bare Co(0001) surface, ethanol adsorbed, 0.84 nm² cell; r2SCAN+rVV10; Δμ per cell on adsorption (positive for positive end outward): 0.55 e Å; work-function shift on adsorption: -1.18 eV; zero-point correction to the adsorption energy, ΔE$_{ZPE}$: 0.02 eV; entropy change on adsorption (harmonic approximation, 250 °C, 1 bar): -148 J/(mol K)
amorphous Si$_{3}$N$_{4}$ with 4.3 NH$_{2}$ and 4.3 NH per 100 Å² of surface, HCOOH adsorbed, 1.16 nm² cell; r2SCAN+rVV10 (remark: one patch of a glass that a learned potential made; the slab has a lower form); Δμ per cell on adsorption (positive for positive end outward): -0.36 e Å; zero-point correction to the adsorption energy, ΔE$_{ZPE}$: 0.04 eV; entropy change on adsorption (harmonic approximation, 250 °C, 1 bar): -176 J/(mol K)
alpha-cristobalite SiO$_{2}$(101) with 4.9 surface NH$_{2}$ sites/nm², MoCl5 adsorbed, 1.63 nm² cell; r2SCAN+rVV10 (remark: the slab has a lower form; the surface is metastable, as it has a lower form); Δμ per cell on adsorption (positive for positive end outward): -0.95 e Å; zero-point correction to the adsorption energy, ΔE$_{ZPE}$: 0.06 eV; entropy change on adsorption (harmonic approximation, 250 °C, 1 bar): -196 J/(mol K)
bare Mo(110), RuO4 adsorbed, 1.12 nm² cell; r2SCAN+rVV10; Δμ per cell on adsorption (positive for positive end outward): -0.30 e Å; work-function shift on adsorption: 0.44 eV; zero-point correction to the adsorption energy, ΔE$_{ZPE}$: -0.01 eV; entropy change on adsorption (harmonic approximation, 250 °C, 1 bar): -182 J/(mol K)
amorphous HfO2 with 6.7 OH per nm², H2 adsorbed on a full inhibitor layer of 3-hexyne (bound by hexyne + H* → C6H11*; 2.5 per nm²), 1.19 nm² cell; r2SCAN+rVV10 (remark: one patch of a glass that a learned potential made); Δμ per cell on adsorption (positive for positive end outward): -0.01 e Å; zero-point correction to the adsorption energy, ΔE$_{ZPE}$: 0.08 eV; entropy change on adsorption (harmonic approximation, 250 °C, 1 bar): -91 J/(mol K)
hydroxylated ($\bar{1}$11) surface of monoclinic ZrO$_{2}$, with 4.5 bridging OH groups per nm², tricarbonyl(1,3-cyclohexadiene)ruthenium adsorbed, 1.33 nm² cell; r2SCAN+rVV10; Δμ per cell on adsorption (positive for positive end outward): 0.12 e Å; zero-point correction to the adsorption energy, ΔE$_{ZPE}$: 0.03 eV; entropy change on adsorption (harmonic approximation, 250 °C, 1 bar): -198 J/(mol K)
bare TiSi$_{2}$(001) in the C54 phase, aniline adsorbed, 1.57 nm² cell; r2SCAN+rVV10 (remark: includes a rearrangement of the surface; the slab has a lower form); Δμ per cell on adsorption (positive for positive end outward): 0.41 e Å; work-function shift on adsorption: -0.49 eV; zero-point correction to the adsorption energy, ΔE$_{ZPE}$: 0.05 eV; entropy change on adsorption (harmonic approximation, 250 °C, 1 bar): -185 J/(mol K)
clean TiN (100) facet, (3-aminopropyl)triethoxysilane adsorbed, 1.16 nm² cell; r2SCAN+rVV10 (remark: crowded by its periodic images); Δμ per cell on adsorption (positive for positive end outward): 0.55 e Å; work-function shift on adsorption: -0.90 eV; zero-point correction to the adsorption energy, ΔE$_{ZPE}$: 0.06 eV; entropy change on adsorption (harmonic approximation, 250 °C, 1 bar): -284 J/(mol K)
(2×2) oxygen-covered Ru(0001) surface (¼ ML in threefold hcp sites), tetrakis(ethylmethylamido)hafnium adsorbed, 1.01 nm² cell; r2SCAN+rVV10 (remark: crowded by its periodic images); Δμ per cell on adsorption (positive for positive end outward): 0.77 e Å; work-function shift on adsorption: -1.39 eV; zero-point correction to the adsorption energy, ΔE$_{ZPE}$: 0.14 eV; entropy change on adsorption (harmonic approximation, 250 °C, 1 bar): -299 J/(mol K)
amorphous Al2O3 with 7.2 OH per nm², ethanethiol adsorbed, 1.11 nm² cell; r2SCAN+rVV10 (remark: one patch of a glass that a learned potential made; the slab has a lower form); Δμ per cell on adsorption (positive for positive end outward): 0.35 e Å; zero-point correction to the adsorption energy, ΔE$_{ZPE}$: 0.06 eV; entropy change on adsorption (harmonic approximation, 250 °C, 1 bar): -168 J/(mol K)
bare W(110) surface, phenylphosphonic acid adsorbed, 1.13 nm² cell; r2SCAN+rVV10; Δμ per cell on adsorption (positive for positive end outward): 0.72 e Å; work-function shift on adsorption: -1.16 eV; zero-point correction to the adsorption energy, ΔE$_{ZPE}$: -0.13 eV; entropy change on adsorption (harmonic approximation, 250 °C, 1 bar): -236 J/(mol K)
clean silicon (100) surface with p(2×2) ordering of buckled dimers, Ge2H6 adsorbed, 1.18 nm² cell; r2SCAN+rVV10; Δμ per cell on adsorption (positive for positive end outward): 0.41 e Å; zero-point correction to the adsorption energy, ΔE$_{ZPE}$: 0.00 eV; entropy change on adsorption (harmonic approximation, 250 °C, 1 bar): -153 J/(mol K)
NH$_{2}$/OH/NH-terminated amorphous Si$_{2}$N$_{2}$O (1.7, 3.4 and 3.4 groups/nm², respectively), HfCl4 adsorbed, 1.18 nm² cell; r2SCAN+rVV10 (remark: includes a surface proton's move; one patch of a glass that a learned potential made; the slab has a lower form); Δμ per cell on adsorption (positive for positive end outward): -0.82 e Å; zero-point correction to the adsorption energy, ΔE$_{ZPE}$: 0.09 eV; entropy change on adsorption (harmonic approximation, 250 °C, 1 bar): -190 J/(mol K)
AlN(0001) with every outermost Al atom capped, 75% by NH$_{2}$ and 25% by NH$_{3}$, aniline adsorbed, 1.00 nm² cell; r2SCAN+rVV10 (remark: the polar slab has an unscreened field); Δμ per cell on adsorption (positive for positive end outward): -0.29 e Å; zero-point correction to the adsorption energy, ΔE$_{ZPE}$: 0.02 eV; entropy change on adsorption (harmonic approximation, 250 °C, 1 bar): -163 J/(mol K)
bare Cu(111) surface, RuO4 adsorbed, 0.88 nm² cell; r2SCAN+rVV10; Δμ per cell on adsorption (positive for positive end outward): -0.26 e Å; work-function shift on adsorption: 0.55 eV; zero-point correction to the adsorption energy, ΔE$_{ZPE}$: -0.03 eV; entropy change on adsorption (harmonic approximation, 250 °C, 1 bar): -169 J/(mol K)
bare Pt(111), dicarbonyl(cyclopentadienyl)(ethyl)ruthenium adsorbed, 1.07 nm² cell; r2SCAN+rVV10 (remark: its electronic state is in doubt); Δμ per cell on adsorption (positive for positive end outward): 0.77 e Å; work-function shift on adsorption: -1.30 eV; zero-point correction to the adsorption energy, ΔE$_{ZPE}$: -0.01 eV; entropy change on adsorption (harmonic approximation, 250 °C, 1 bar): -219 J/(mol K)
amorphous Ta$_{2}$O$_{5}$ with 4.7 OH/nm², tris(acetylacetonato)ruthenium adsorbed, 1.27 nm² cell; r2SCAN+rVV10 (remark: crowded by its periodic images; one patch of a glass that a learned potential made; the slab has a lower form); Δμ per cell on adsorption (positive for positive end outward): 0.54 e Å; zero-point correction to the adsorption energy, ΔE$_{ZPE}$: 0.09 eV; entropy change on adsorption (harmonic approximation, 250 °C, 1 bar): -265 J/(mol K)
amorphous InGaZnO$_{4}$ with 6.9 OH/nm², bis(ethylcyclopentadienyl)ruthenium adsorbed, 1.16 nm² cell; r2SCAN+rVV10 (remark: crowded by its periodic images; one patch of a glass that a learned potential made; the slab has a lower form); Δμ per cell on adsorption (positive for positive end outward): 0.26 e Å; zero-point correction to the adsorption energy, ΔE$_{ZPE}$: 0.04 eV; entropy change on adsorption (harmonic approximation, 250 °C, 1 bar): -191 J/(mol K)
bare Rh(111) surface, aniline adsorbed, 0.99 nm² cell; r2SCAN+rVV10 (remark: r2SCAN+rVV10's magnetism here may be an artefact); Δμ per cell on adsorption (positive for positive end outward): 0.83 e Å; work-function shift on adsorption: -1.53 eV; zero-point correction to the adsorption energy, ΔE$_{ZPE}$: -0.02 eV; entropy change on adsorption (harmonic approximation, 250 °C, 1 bar): -224 J/(mol K)
bare tetragonal W2N(001), of the β-Mo2N type, H2 adsorbed, 1.46 nm² cell; r2SCAN+rVV10 (remark: the adsorbed molecule has a nearly broken bond; the slab has a lower form); Δμ per cell on adsorption (positive for positive end outward): 0.08 e Å; work-function shift on adsorption: -0.10 eV; zero-point correction to the adsorption energy, ΔE$_{ZPE}$: 0.13 eV; entropy change on adsorption (harmonic approximation, 250 °C, 1 bar): -125 J/(mol K)
amorphous TiO2 with 4.1 OH per nm², Mo(CO)6 adsorbed, 1.46 nm² cell; r2SCAN+rVV10 (remark: one patch of a glass that a learned potential made); Δμ per cell on adsorption (positive for positive end outward): 0.09 e Å; zero-point correction to the adsorption energy, ΔE$_{ZPE}$: 0.02 eV; entropy change on adsorption (harmonic approximation, 250 °C, 1 bar): -171 J/(mol K)